DFT results

| compound | symmetry | method | Fermi-level DOS including spin-orbit effects [per eV per atom] |
|---|---|---|---|
| HfNiIrGa | F-43m | r²SCAN | 0.22 |
| Y4GeSb2As | P2/m | r2SCAN+rVV10 | 0.35 |